Within DFT (r2SCAN), the Hf2GeP (21-30) surface [No. 194] is found to have an E_surf of 1.64 J m-2. the Sn3SiO5 (100) surface [No. 9] was studied in DFT (r2SCAN), where its E_surf equals 0.27 J m-2. The (021) surface of brookite TiO2 [Pbca] was studied in DFT (r2SCAN), where its E_surf equals 0.87 J m-2. As measured, TiO2 (brookite, Pbca) has a mean surface energy of 1 J/m² (calorimetry). Within DFT (r2SCAN), the (01-12) surface of Ba2Pd17 [R-3m] is found to have an E_surf of 1.37 J m-2. Within r2SCAN+rVV10, the (11-20) surface of Lu5NiPb3 [P63/mcm] (no spin) is found to have an E_surf of 1.25 J m-2. the Fe5Pt (101) surface [No. 65] was studied in DFT (r2SCAN), where its E_surf equals 2.48 J m-2. the Sn4Sb2P (10-17) surface [No. 166] was studied in r2SCAN+rVV10, where its E_surf equals 0.53 J m-2. Within r2SCAN+rVV10, the (100) surface of HgBiSb [C2/m] is found to have an E_surf of 0.39 J m-2. the Cs3Ta(O2)4 (101) surface [No. 121] was studied in DFT (r2SCAN), where its E_surf equals 0.28 J m-2. Within DFT (r2SCAN), the Li4Ge5O12 (100) surface [No. 2] is found to have an E_surf of 1.19 J m-2. Within DFT (r2SCAN), the (11-23) surface of MnFeGa [P63/mmc] is found to have an E_surf of 1.68 J m-2. Within r2SCAN+rVV10, the (100) surface of Cu2CdSiTe2Se2 [Fmm2] is found to have an E_surf of 0.64 J m-2.